{"compound": "(100) alpha-OTi surface", "system": "5.3 Å film", "method": "rev-vdW-DF2", "work function Φ [eV]": 3.00, "observed": "OTi (phase not stated): work function = 4.7 eV (photoemission spectroscopy)"}